DFT results

MgCdS2 (I-42d) | GGA-PBEsol | elastic constant C33 73.44 GPa | elastic constant C44 26.41 GPa
Ti2CdPb (Pmmm) | GGA-PBE (remark: without LO-TO splitting) | highest zone-center phonon 215 cm-1